Formula & Space group & System & Functional & Remark & Result \\
\hline
HfZrO$_{4}$ & No. 7 & carbon-yttrium pair (C$_{O}$–Y$_{Hf}$), polar orthorhombic phase, Hf and Zr in alternate (001) planes, charge 0, spin 1/2, on the O site with 2 Hf and 2 Zr at a mean 2.19 Å, about C1 symmetry, nucleus: Zr with 7 O at 1.99 to 2.28 Å, 4.54 Å from the atom with the most spin & HSE06 hybrid DFT & this charge is never the stable one; the isotropic part is numerically unsure by about 3 MHz; the isotropic part lacks core polarization & ⁹¹Zr Fermi contact term A$_{iso}$ -5.76 MHz \\
amorphous ternary oxide containing indium and gallium in a mole ratio of 2 to 1 & - & In atom (bonded to 6 O at 2.12 to 2.32 Å), defect-free, melt-quenched sample 7 & r2SCAN meta-GGA & such values missed their lab check, which had only other elements; a learned potential made the glass; the sign means little, as η is near 1 & ¹¹⁵In NQCC (C_Q) -188 MHz; electric field gradient asymmetry parameter 0.93 \\